First-principles data

amorphous InGaZnO4 of low density (4.75 g/cm³), In atom (neighbours O at 2.08, 2.15, 2.17, 2.35 and 2.46 Å; nearest metal Ga at 2.96 Å; 2.09 Å from the defect) with the most spin in its sphere at an O vacancy (charge +1; the missing O was bonded to 2 In, 1 Ga and 1 Zn; nearest metals Ga at 2.1 Å, In at 2.1 Å, Zn at 2.6 Å, In at 2.6 Å and Zn at 3.5 Å) by LAK on r²SCAN geometries (remark: not checked against measurements; a learned potential made the glass; the isotropic part lacks core polarization; this form is never the stable one in HSE06) -> Fermi contact term for ¹¹⁵In 1920 MHz, ¹¹⁵In hyperfine coupling tensor principal component (smallest in magnitude) 1872 MHz, principal value of A(¹¹⁵In) with the second-largest magnitude 1875 MHz, ¹¹⁵In HFCC (largest-magnitude principal component) 2012 MHz